cubic Laves phase YCo2 [Fd-3m], (110) surface, ending in Co over YCo by r2SCAN -> electron work function 4.0 eV
Y<sub>3</sub>C<sub>4</sub> (101) [P4/mnc, no. 128], top layer YC, then C (out of YC), C and YC by r2SCAN -> electron work function 2.5 eV
InSc<sub>2</sub>Se (10-11) [P6<sub>3</sub>/mmc, no. 194], top layer In, then Sc and Se by r2SCAN -> electron work function 3.4 eV
Bi<sub>4</sub>La<sub>8</sub>SbTe<sub>3</sub> (0001) [R-3m, no. 166], top layer a half-occupied layer of La, then 4 Bi by r2SCAN+rVV10 -> electron work function 1.8 eV